First-principles data

Formula, Space group, Case, Theory, Remark, Result
hexagonal SnTa4C2P, #187, "(11-20) face, t_film = 6.5 Å", GGA-PBEsol, -, surface energy per unit area 2.6 J/m^2
monoclinic AgCuK4Sb2, #12, -, LDA, -, direction-averaged hole mass m_h (harmonic mean) 1.621 m_0
hexagonal InGaO3, P63/mmc, "Pd substituting for In, 1 in 8", r²SCAN, -, unit-cell parameter a 3.318 Å; unit cell dimension c 12.04 Å; avg. dopant–NN distance (6 neighbors) 2.140 Å; change in cell volume per atom -0.629 %
Cs4RhO4, C2/m, "P substituting for O, 1 in 16", r²SCAN, doubtful, theoretical widest gap in the density of states around E_F 0.646 eV
lautite (CuAsS), Pnma, "(110) surface, 3.6 Å film", r²SCAN, -, density of states within about 0.2 eV of the Fermi energy 0.458 states/eV per atom
cubic BeMn3Se4, #215, -, SevenNet-l3i5 (machine-learned potential), not the ground state, ΔE_f -0.5 eV/atom
epsilon-FeSi, P213, "Cu substituting for Fe, 1 in 16", LDA, doubtful: it includes the strain energy of another functional's geometry, substitution energy 1.2 eV
monoclinic CdPbS2, #8, "Bi replacing Pb (Bi_Pb) (site 2 of 3), 8.33% Bi substitution", rev-vdW-DF2, -, theoretical widest gap in the density of states around E_F 0.914 eV; theoretical highest occupied to lowest unoccupied eigenvalue gap 0.000 eV
monoclinic CaRb2Br4, #12, "(001) face, t_film = 8.1 Å", HSE, -, theoretical band gap E_g 5.0 eV
monoclinic FeRb3O3, #12, "Sn replacing Fe (Sn_Fe), 1 out of 6", HSE, -, substitution energy 1.5 eV
trigonal RuNb2, #164, "(11-20) face, t_film = 6.7 Å", vdW-DF2, -, work function φ 4.3 eV
orthorhombic Ag2GeSSe2, #36, "(010) face, t_film = 10.7 Å", GGA-PBEsol, -, electron affinity χ 4.8 eV
FeCo2Pt, P4/mmm, -, r2SCAN+rVV10, -, density of states within about 0.4 eV of the Fermi energy 0.704 states/eV per atom; electron spin polarization in an energy window around E_F -66.06 %; largest local magnetic moment (spin contribution) 3.160 μ_B
triclinic SrAs2Se3S, #1, -, TM, doubtful, direction-averaged hole mass m_h (harmonic mean) 1.282 m_0
orthorhombic Co2IrVTa, #65, -, rSCAN, -, theoretical band gap E_g 0.0 eV
Sn4PbHgSe6, C2/m, -, PET-MAD-S 1.6 (machine-learned potential), -, "largest normal-mode wavenumber at the simulation cell's Brillouin-zone center 141.8 cm-1; E_mix (ref. Sn5HgSe6 and Pb5HgSe6, both C2/m) 2.005 meV per atom"
akimotoite (MgSiO3), -, "W replacing Si (W_Si), 1 out of 8", LAK, "doubtful: the run may have ended in a false, metastable or unconverged electronic or spin state", theoretical highest occupied to lowest unoccupied eigenvalue gap 0.000 eV
rhombohedral La3Ba, #166, "(10-10) face, t_film = 10.8 Å", r2SCAN+SOC, -, density of states within about 0.2 eV of the Fermi energy 1.677 states/eV per atom
tetragonal AlGaBa, #129, "(100) face, t_film = 4.4 Å", MACE-MPA-0 (machine-learned potential), -, surface energy per unit area 0.5 J/m^2
rhombohedral ULi6O6, #166, "(10-11) face, t_film = 10.3 Å", HSE, -, mean nearest-neighbor separation 1.925 Å; distance between the top and bottom atomic planes of the slab 8.536 Å; min. internuclear distance 1.876 Å
tetragonal AlCo2W, #123, "(110) face, t_film = 7.6 Å", GGA-PBEsol, -, density of states within about 0.2 eV of the Fermi energy 0.945 states/eV per atom
LaLi3As2, -, "thin (10-10)-oriented layer, thickness ~11 Å, Na replacing the outermost Li atoms", MS-PBEl, -, electron affinity χ 2.6 eV
Mg4Sc3Ag, P4/mmm, "Ti substituting for Sc (14-fold site), 1 in 12", MS-B86bl, doubtful: it includes the strain energy of another functional's geometry, substitution energy 0.5 eV
trigonal BiGaCsH, #156, "(11-20) face, t_film = 13.6 Å", HSE, -, electron affinity χ 2.3 eV